At the GGA-PBEsol level, the thallium copper selenide TlCu₄Se₃ (P4/mmm) shows a logarithmic mean energy of the phonons that couple of 8.4 meV and a product of λ and the phonons' mean square energy of 41 meV².
At the Boltzmann equation in PET-MAD, on a structure that the potential relaxed and DFT didn't level, ordered Ge₀.₅Si₀.₅ (P6̄m2) (temperature: 300) shows a share of the lattice thermal conductivity that is tunnelling between modes at 300 K by the Boltzmann equation in a learned potential of 0.0 %, a share of the heat-carrying phonons' scattering that is by four-phonon collisions at 300 K by the Boltzmann equation in a learned potential of 6 % and a free path beyond which half of the heat is carried at 300 K by the Boltzmann equation in a learned potential of 119.7 nm.